Computed values

cleavage of the Si–Ge bond by HF in water for the SiH2(OH)-Ge(SiH3)3 cluster model of SiGe, extra explicit waters: 3, etchant: 1 M, mechanism: associative / r2SCAN-D4/SMD//B3LYP-D4 (remark: this method missed its lab check; the change with temperature is unreliable; ωB97M-V's barriers for Ge and SiGe are far above those from measured etch rates) / log₁₀(k_TST/s⁻¹) per bond (80 °C, [etchant] = 1 M) 4.1
bare Ru(0001), reaction HfCp(NMe2)3 → C11H22HfN3* + H* (by C-H scission; HfCp(NMe2)3 = (cyclopentadienyl)tris(dimethylamido)hafnium) at a full inhibitor layer of butylphosphonic acid (bound by BuPO3H2 → PC4H10O3* + ½ H2; 5.7 per nm²), 1.57 nm² cell, gas at 10 Pa / transition-state theory on optB88-vdW//r2SCAN+rVV10 (remark: not checked against measurements; a surface atom is drawn up, over an unknown barrier; from a constrained structure, not a true saddle; the final products' energy is unknown; the reference layer relaxed to a lower form; with estimated vibrations) / log10 of the net rate per site in s⁻¹ at 150 °C, ignoring competing reactions -94.5 / log10 of the net rate per site in s⁻¹ at 250 °C, ignoring competing reactions -77.8 / log10 of the net rate per site in s⁻¹ at 350 °C, ignoring competing reactions -66.4
amorphous HfO2 with 6.7 OH/nm², reaction O-[C3H7Cl2Si]* + Hf(NMe2)4 → O-Hf(NMe2)3* + [C3H7Cl2Si]NMe2* (Hf(NMe2)4 = tetrakis(dimethylamido)hafnium) at a full inhibitor layer of trichloro(propyl)silane (bound by Si(nPr)Cl3 + H* → SiC3H7Cl2* + HCl; 2.5 per nm²), in-plane cell area 1.19 nm² / r2SCAN+rVV10 (remark: not checked against measurements; one patch of a glass that a learned potential made) / ΔE‡ relative to the separated reactants 1.72 eV / ΔE‡ (from the adsorbed state) 2.62 eV
InGaZnO4 (amorphous), O atom (bonded to 1 In, 1 Ga and 1 Zn; to 2 In and 1 Ga without the defect; 3.33 Å from the defect) at interstitial H (charge -1; as a hydroxyl; nearest metals Ga at 2.4 Å, In at 2.6 Å, Ga at 2.7 Å, Zn at 2.8 Å and In at 3.3 Å) / r2SCAN meta-GGA (remark: not checked against measurements; a learned potential made the glass; it may ionize in a larger cell; metals trap two of the electrons, and in HSE06 such forms are almost never as stable as charge +1; without the cell's charged background, about 0.2 eV higher per unit of positive charge; with the core hole its sign may differ) / initial-state O 1s core-level binding energy shift relative to the O average in the defect-free film 0.02 eV / change in the atom's initial-state O 1s binding energy on introducing the defect -0.24 eV
N(CH3)2 transfer from adsorbed Al(N(CH3)2)Cl to the Al/Ir-terminated IrAl(110) surface leaving adsorbed AlCl / harmonic transition-state theory on optB88-vdW//rev-vdW-DF2 (remark: the same calculation in rev-vdW-DF2 missed its lab check on barriers) / log10 k_fwd (s⁻¹) at 200 °C 3.1 / log10 k_fwd (s⁻¹) at 300 °C 4.8 / log10 k_fwd (s⁻¹) at 400 °C 5.9 / log10 kb (s⁻¹ per site, unit coverages) at 300 °C 10.1
•N≡Ga3 center near the Si3N4 interface with polar Al0.25Ga0.75N surfaces, 1.0 Å inside Al0.25Ga0.75N from interface 2, Si3N4/Al0.25Ga0.75N on the (000-1) N face / r2SCAN meta-GGA (remark: one site in one model; the same calculation in HSE06 failed its lab check on Si and SiC) / defect transition level (0/-1) above EV of Al0.25Ga0.75N 1.13 eV
fluorine–chromium neutral-atom pair in isolation, head-on impact, CM-frame energies, lowest electronic state obtained / scalar-relativistic CCSD(T) (remark: not checked against measurements) / distance of closest approach r0 at E = 1000 eV 0.3868 Å
CoCl2(10-14), ligand transfer Cl* + HCOOH → HCOO* + HCl, which hands HCOO to a top Co atom (originally bonded to 5 Cl), 1.49 nm² cell / ωB97M-V//r2SCAN+rVV10 (remark: not checked against measurements) / binding energy of the reactant on the surface before reaction (negative if bound) -0.89 eV / reaction energy at infinite separation of both reactants and products 0.42 eV / reaction energy from the separated reactants to the adsorbed products, before desorption 0.01 eV / desorption energy of the product molecule 0.41 eV / energy of the separated products relative to the separated reactants, in the most stable surface configuration found 0.18 eV
ZrCl4 adsorbed on bare TiSi2(001), Strukturbericht type C54, not dissociated, surface concentration 0.64E14 cm-2 / r2SCAN+rVV10 (remark: not checked against measurements; partly dissociated, with a bond stretched by over 18%; the thin slab distorts; the surface is metastable, as it has a lower form) / adsorption energy (negative if bound) -4.02 eV
extra Zn atom in amorphous SiOₓ with x = 1.75, q = 0 e, averaged over the simulation cells / DD-PBE0 on r2SCAN geometries (remark: not checked against measurements; the glass is a bond-switching model) / energy barrier to migrate 10 Å from the most stable site 1.26 eV
gaseous YEtCl2, name: dichloro(ethyl)yttrium / ωB97M-V without VV10//ωB97X-D3(BJ) (remark: not checked against measurements) / mean static electronic polarizability volume α′ 13.6 Å³
gaseous RuMe, name: methylruthenium / binary-encounter-Bethe (BEB) theory on Hartree-Fock orbitals with an ωB97M-V threshold (remark: not checked against measurements; Hartree-Fock's electronic state may differ from DFT's) / total electron-impact ionization cross section at 8 eV 0.0731 Å² / total electron-impact ionization cross section at 10 eV 0.503 Å² / total electron-impact ionization cross section at 12 eV 1.23 Å² / total electron-impact ionization cross section at 15 eV 2.63 Å² / total electron-impact ionization cross section at 20 eV 4.82 Å² / total electron-impact ionization cross section at 30 eV 7.45 Å²
wurtzite Al0.75Sc0.25N with Y on 4.17% of the cation sites, stress-free, one quasi-random Al34Sc12Y2N48 cell, single domain / r2SCAN+rVV10 (remark: not checked against measurements) / e33 2.24 C/m² / e31 -0.72 C/m² / e15 -0.30 C/m² / effective e31 of a clamped film -1.92 C/m²
gaseous CuCl(thf), name: chloro(tetrahydrofuran)copper / binary-encounter-Bethe (BEB) theory on Hartree-Fock orbitals with an ωB97M-V threshold (remark: not checked against measurements; its ionization threshold is unsure; Hartree-Fock's electronic state may differ from DFT's) / total electron-impact ionization cross section at 10 eV 0.397 Å² / total electron-impact ionization cross section at 12 eV 1.13 Å² / total electron-impact ionization cross section at 15 eV 2.42 Å² / total electron-impact ionization cross section at 20 eV 5.36 Å² / total electron-impact ionization cross section at 30 eV 10.3 Å² / total electron-impact ionization cross section at 50 eV 15.1 Å²
the reactant complex of the gas-phase reaction Mo(cyclo[CH2CHCHCHCHCHCH])(CO)2 + cyclo[NHSiH2NHSiH2] → MoH(cyclo[CH2CHCHCHCHCHCH])(cyclo[NSiH2NHSiH2])(CO)2, singlet; second reactant: a molecular model of a silazane ring of two Si; surface modeled: silicon nitride / ωB97X-D3(BJ) (remark: a structure keeps a stray imaginary mode) / entropy difference ΔS vs. free reactants (298 K, 1 bar) -180.8 J/(mol K)
gas-phase reaction Ga(CF3)Cl2 → Ga(CF3)Cl + Cl / PBE0-D3(BJ) / Ga-Cl bond length to the leaving ligand in the reactant 2.107 Å / overall Wiberg-Mayer bond order between the leaving ligand and the rest of the complex 1.02 / relaxed force constant of the cleaved bond, before cleavage 264 N/m / net Bader charge on the leaving group in the reactant -0.55 e / De (frozen fragment geometries) 416 kJ mol⁻¹
B-Ta2O5 (space group C2/c), interstitial Pt / G₀W₀@r2SCAN + r2SCAN relaxation energies (remark: a lower state may be missing; spin-orbit coupling matters here, and is left out; less sure for a partly filled d or f shell; the host's gap is unsure; not converged with the cell's size; not checked against measurements) / (0/2+) level relative to the valence band maximum 2.75 eV
2H-molybdenum(IV) sulfide (space group P6_3/mmc), barium on the molybdenum site (Ba_Mo) / DD-RSH-CAM (remark: this charge state isn't settled) / closest barium–sulfur distance, charge state 0 2.66 Å / displacement of Ba from the lattice site in charge state 0 0.87 Å / closest barium–sulfur distance, charge state -1 2.68 Å / displacement of Ba from the lattice site in charge state -1 0.68 Å / closest barium–sulfur distance, charge state -4 2.74 Å / displacement of Ba from the lattice site in charge state -4 0.13 Å
amorphous In-Ga-Zn oxide (In:Ga:Zn = 1:3:2), O atom (neighbours Ga at 1.86 Å (which has 4 O), Ga at 1.88 Å (4 O), Ga at 1.88 Å (4 O); 2.98 Å from the defect) at an O vacancy holding one H (charge +1; as H on metal; the missing O was bonded to 1 In, 1 Ga and 1 Zn; nearest metals Zn at 1.8 Å, In at 2.2 Å, Ga at 2.7 Å, Zn at 3.3 Å and Zn at 3.7 Å) / HSE06 on r2SCAN geometries (remark: such values missed their lab check; a learned potential made the glass) / ¹⁷O NMR quadrupolar coupling parameter C_Q 5.77 MHz / EFG asymmetry parameter η 0.22
amorphous Al2O3 with 7.2 OH groups/nm², surface O atom (bonded to 3 Al, and to Ti of the adsorbate; 2.2 Å below the adsorbate-free surface's top heavy atom) beside intact adsorbed Ti(OMe)4, areal coverage of 0.90 per square nanometer / r2SCAN on r2SCAN+rVV10 geometries (remark: one small patch, and a learned potential made the glass; the surface is metastable, as it has a lower form) / net Bader charge of the oxygen atom in the ground state -1.64 e / net Bader charge of the core-ionized oxygen atom, core-hole charge included -0.95 e
sulfur vacancy (V_S) close to the interface of single-layer MoS2 with h-BN, z = 1.5 Å into the ML MoS2 from interface 2, site with 3 Mo nearest neighbours / HSE06+D3(BJ) (remark: one site in one model; this method missed its lab check) / a_iso (95Mo, atom with the most spin, q = +1) -27.8 MHz
CH2CHCHC adsorbed on the (110) facet of tetragonal-phase MoSi2 terminated by molybdenum and silicon / RPBE//rev-vdW-DF2 (remark: the same calculation in rev-vdW-DF2 missed its lab check) / ΔEf [CH4(g)/H2(g) reference] 4.91 eV
amorphous SiO2 with 4.1 OH/nm², reaction O-H* + MoCl5 → O-MoCl4* + HCl at a full inhibitor layer of 2,2,6,6-tetramethyl-3,5-heptanedione (enol) (bound by Hthd + OH* → C11H19O2* + H2O; 1.4 per nm²), less one molecule per cell,, surface cell area 1.45 nm², p = 10 Pa / transition-state theory on rev-vdW-DF2//r2SCAN+rVV10 (remark: not checked against measurements; from a constrained structure, not a true saddle; one patch of a glass that a learned potential made; the products lie above the transition state; the slab has a lower form; with estimated vibrations) / activation energy of the reaction from the adsorbed state, from the local Arrhenius slope at 400 °C 0.46 eV / log k (base 10, k in s⁻¹) for the surface reaction from the adsorbed state at 400 °C 9.7 / log10 of the fraction of impinging molecules that react at 400 °C -0.5
bare Rh(111), ordered monolayer of the thiol C8H18S (R-SH → RS* + ½ H2, R = octyl), 4.6 molecules per nm², 2 per cell / r2SCAN+rVV10 on rev-vdW-DF2 geometries (remark: not checked against measurements) / reaction energy per molecule relative to the uncoated surface and gas-phase molecules (negative = favorable) -2.75 eV / work function of the bare surface 5.25 eV